Computed values

When Na2Mn(SO4)F2 (P-1) (element: Na) is calculated with r²SCAN, the computed electronic band gap of the fully Na-deintercalated structure is 0.97 eV.